Calculated properties

1. CsCuTiSe3 [P21/m]: PET-OMAD-S (machine-learned potential) Voigt–Reuss–Hill shear modulus 18.91 GPa, Young's modulus (Voigt–Reuss–Hill average) 47.91 GPa, max. Γ phonon freq. (computed cell) 285.5 cm^-1, Poisson's ratio (Hill) 0.267, polycrystalline P-wave velocity 3.325 km/s, polycrystalline transverse sound velocity 1.875 km/s
2. Mg2GeSi2O8 [C2/m]: rigid-ion Morse (force field) Voigt–Reuss–Hill shear modulus 82.84 GPa, Young's modulus (Voigt–Reuss–Hill average) 206.9 GPa, max. Γ phonon freq. (computed cell) 945.3 cm^-1, Poisson's ratio (Hill) 0.249, polycrystalline P-wave velocity 8.150 km/s, polycrystalline transverse sound velocity 4.713 km/s
3. LiCuZnHfS4 [P222]: SevenNet-0 (machine-learned potential) Voigt–Reuss–Hill shear modulus 16.91 GPa, Young's modulus (Voigt–Reuss–Hill average) 45.86 GPa, max. Γ phonon freq. (computed cell) 368.3 cm^-1, mixing energy relative to Cu2ZnHfS4 and Li2ZnHfS4 in the P-42m structure -0.486 meV atom⁻¹, Poisson's ratio (Hill) 0.356, polycrystalline P-wave velocity 4.153 km/s
4. Co4Ni [I4/m]: PET-OMat-S (machine-learned potential) Voigt–Reuss–Hill shear modulus 94.65 GPa, Young's modulus (Voigt–Reuss–Hill average) 239.4 GPa, second-order elastic constant C11 275.0 GPa, second-order elastic constant C12 105.0 GPa, second-order elastic constant C13 131.0 GPa, second-order elastic constant C33 240.6 GPa
5. Ti2VMo2 [R-3m]: MACE-MPA-0 (machine-learned potential) Voigt–Reuss–Hill shear modulus 41.90 GPa, Young's modulus (Voigt–Reuss–Hill average) 115.5 GPa, second-order elastic constant C11 211.7 GPa, second-order elastic constant C12 115.1 GPa, second-order elastic constant C13 136.9 GPa, second-order elastic constant C33 231.2 GPa
6. Sc4Pb5Ge3 [Cm]: PET-MAD-S 1.6 (machine-learned potential) Voigt–Reuss–Hill shear modulus 26.77 GPa, Young's modulus (Voigt–Reuss–Hill average) 70.46 GPa, max. Γ phonon freq. (computed cell) 220.2 cm^-1, mixing energy relative to ScGe2 and ScPb2 in the Cmcm structure 93.89 meV atom⁻¹, Poisson's ratio (Hill) 0.316, polycrystalline P-wave velocity 3.419 km/s
7. Sr4Ca3Zn2 [C2/m]: SevenNet-l3i5 (machine-learned potential) (remark: doubtful: it relaxed to a cell whose proportions differ from the given one's by over 8%) Voigt–Reuss–Hill shear modulus 6.67 GPa, Young's modulus (Voigt–Reuss–Hill average) 16.80 GPa, Poisson's ratio (Hill) 0.260, polycrystalline P-wave velocity 2.814 km/s, polycrystalline transverse sound velocity 1.603 km/s, Debye temperature ΘD from the average sound velocity 151.7 K
8. Cd4MgZn3S2Te6 [Cm]: PET-OMat-S (machine-learned potential) Voigt–Reuss–Hill shear modulus 15.48 GPa, Young's modulus (Voigt–Reuss–Hill average) 41.10 GPa, max. Γ phonon freq. (computed cell) 267.9 cm^-1, mixing energy relative to Cd2Zn2STe3 and Cd2Mg2STe3 in the P3m1 structure -20.17 meV atom⁻¹, Poisson's ratio (Hill) 0.327, polycrystalline P-wave velocity 3.456 km/s
9. Ir3Ni [P4/mmm]: PET-OMat-S (machine-learned potential) Voigt–Reuss–Hill shear modulus 168.7 GPa, Young's modulus (Voigt–Reuss–Hill average) 424.7 GPa, second-order elastic constant C11 547.4 GPa, second-order elastic constant C12 155.1 GPa, second-order elastic constant C13 212.0 GPa, second-order elastic constant C33 403.0 GPa
10. Mg4Y3Cu2 [C2/m]: PET-OMAD-S (machine-learned potential) Voigt–Reuss–Hill shear modulus 17.94 GPa, Young's modulus (Voigt–Reuss–Hill average) 47.54 GPa, Poisson's ratio (Hill) 0.325, polycrystalline P-wave velocity 4.208 km/s, polycrystalline transverse sound velocity 2.143 km/s, Debye temperature ΘD from the average sound velocity 250.7 K
11. potassium tantalate [Pm-3m]: DFT (PBEsol) Voigt–Reuss–Hill shear modulus 128.8 GPa, Young's modulus (Voigt–Reuss–Hill average) 319.1 GPa, Poisson's ratio (Hill) 0.239, polycrystalline P-wave velocity 7.321 km/s, polycrystalline transverse sound velocity 4.287 km/s, Debye temperature ΘD from the average sound velocity 606.5 K [observed: shear modulus 124 GPa, Young's modulus 316 GPa, Poisson's ratio 0.27, Debye temperature 594 K (cubic perovskite, from elastic constants, low-temperature limit)]
12. Hf5NbC3 [P31m]: PET-OMat-S (machine-learned potential) Voigt–Reuss–Hill shear modulus 52.46 GPa, Young's modulus (Voigt–Reuss–Hill average) 140.5 GPa, max. Γ phonon freq. (computed cell) 607.6 cm^-1, mixing energy relative to Nb2C and Hf2C in the P-3m1 structure 8.727 meV atom⁻¹, Poisson's ratio (Hill) 0.339
13. Ga3Al5As6Sb2 [R3m]: DFT (PBEsol) Voigt–Reuss–Hill shear modulus 35.43 GPa, Young's modulus (Voigt–Reuss–Hill average) 89.73 GPa, second-order elastic constant C11 116.1 GPa, second-order elastic constant C12 41.39 GPa, second-order elastic constant C13 33.11 GPa
14. TiNbWAl [P4mm]: PET-OMat-S (machine-learned potential) Voigt–Reuss–Hill shear modulus 75.13 GPa, Young's modulus (Voigt–Reuss–Hill average) 194.5 GPa, second-order elastic constant C11 259.1 GPa, second-order elastic constant C12 123.1 GPa, second-order elastic constant C13 112.5 GPa, second-order elastic constant C33 214.1 GPa
15. CdHgZn8Se6Te4 [C2]: SevenNet-0 (machine-learned potential) Voigt–Reuss–Hill shear modulus 15.88 GPa, Young's modulus (Voigt–Reuss–Hill average) 42.88 GPa, max. Γ phonon freq. (computed cell) 193.6 cm^-1, mixing energy relative to CdZn4Se3Te2 and HgZn4Se3Te2 in the Imm2 structure 0.590 meV atom⁻¹, Poisson's ratio (Hill) 0.350, polycrystalline P-wave velocity 3.518 km/s
16. CuSnBi [F-43m]: MACE-MPA-0 (machine-learned potential) Voigt–Reuss–Hill shear modulus 7.05 GPa, Young's modulus (Voigt–Reuss–Hill average) 20.26 GPa, second-order elastic constant C11 84.86 GPa, second-order elastic constant C12 37.77 GPa, second-order elastic constant C44 2.16 GPa, Poisson's ratio (Hill) 0.437
17. Nb3MoAs6 [Cm]: PET-OMAD-S (machine-learned potential) Voigt–Reuss–Hill shear modulus 62.49 GPa, Young's modulus (Voigt–Reuss–Hill average) 155.4 GPa, max. Γ phonon freq. (computed cell) 308.8 cm^-1, mixing energy relative to Mo2As3 and Nb2As3 in the C2/m structure -5.023 meV atom⁻¹, Poisson's ratio (Hill) 0.243, polycrystalline P-wave velocity 4.938 km/s
18. Zr2TaSi2 [P4/mbm]: SevenNet-l3i5 (machine-learned potential) Voigt–Reuss–Hill shear modulus 71.31 GPa, Young's modulus (Voigt–Reuss–Hill average) 185.0 GPa, second-order elastic constant C11 241.1 GPa, second-order elastic constant C12 124.8 GPa, second-order elastic constant C13 106.6 GPa, second-order elastic constant C33 215.7 GPa
19. Ca2PdAl3 [P63/mmc]: PET-OMAD-S (machine-learned potential) Voigt–Reuss–Hill shear modulus 45.31 GPa, Young's modulus (Voigt–Reuss–Hill average) 110.8 GPa, second-order elastic constant C11 118.9 GPa, second-order elastic constant C12 36.22 GPa, second-order elastic constant C13 39.11 GPa, second-order elastic constant C33 133.9 GPa
20. Sr2NbSbO7 [Cm]: SevenNet-l3i5 (machine-learned potential) Voigt–Reuss–Hill shear modulus 59.95 GPa, Young's modulus (Voigt–Reuss–Hill average) 152.5 GPa, max. Γ phonon freq. (computed cell) 819.6 cm^-1, Poisson's ratio (Hill) 0.272, polycrystalline P-wave velocity 6.060 km/s, polycrystalline transverse sound velocity 3.391 km/s
21. IrRh2Zn [I-4m2]: PET-OMAD-S (machine-learned potential) Voigt–Reuss–Hill shear modulus 124.6 GPa, Young's modulus (Voigt–Reuss–Hill average) 318.5 GPa, second-order elastic constant C11 362.3 GPa, second-order elastic constant C12 184.8 GPa, second-order elastic constant C13 179.1 GPa, second-order elastic constant C33 344.0 GPa
22. gold(III) phosphate [I-4]: MACE-MPA-0 (machine-learned potential) Voigt–Reuss–Hill shear modulus 37.66 GPa, Young's modulus (Voigt–Reuss–Hill average) 90.49 GPa, second-order elastic constant C11 177.5 GPa, second-order elastic constant C12 -35.96 GPa, second-order elastic constant C13 33.51 GPa, second-order elastic constant C33 58.00 GPa
23. Li6Be3Si2Ge [Imm2]: SevenNet-l3i5 (machine-learned potential) Voigt–Reuss–Hill shear modulus 27.68 GPa, Young's modulus (Voigt–Reuss–Hill average) 72.90 GPa, max. Γ phonon freq. (computed cell) 463.1 cm^-1, mixing energy relative to Li2BeSi and Li2BeGe in the F-43m structure -4.845 meV atom⁻¹, Poisson's ratio (Hill) 0.317, polycrystalline P-wave velocity 6.771 km/s
24. Y3Sc3In2N8 [P2/m]: MACE-MPA-0 (machine-learned potential) Voigt–Reuss–Hill shear modulus 114.2 GPa, Young's modulus (Voigt–Reuss–Hill average) 278.8 GPa, Poisson's ratio (Hill) 0.221, polycrystalline P-wave velocity 7.339 km/s, polycrystalline transverse sound velocity 4.393 km/s, Debye temperature ΘD from the average sound velocity 614.9 K